DFT results

BaB8C (space group P4/mmm) | GGA-PBE | shear modulus: 122 GPa | Young's modulus: 290 GPa
LaBeSi (space group I41md) | r²SCAN | shear modulus: 66 GPa | Young's modulus: 156 GPa
Tl5YS4 (space group R3m) | r2SCAN+rVV10 | shear modulus: 14 GPa | Young's modulus: 35.9 GPa
NaIn5Se4S4 (space group F-43m) | r2SCAN+rVV10 | shear modulus: 14 GPa | Young's modulus: 38.8 GPa
VSbO4 (space group P21/m) | r2SCAN+rVV10 | shear modulus: 18.7 GPa | Young's modulus: 46 GPa
Li7Au2As3 (space group P3m1), treated as non-magnetic | r²SCAN | shear modulus: 25 GPa | Young's modulus: 65 GPa
MnO2 (space group Pbcn) | r²SCAN | shear modulus: 146 GPa | Young's modulus: 365 GPa
SrPtAs (space group P63/mmc) | r²SCAN | shear modulus: 34 GPa | Young's modulus: 90 GPa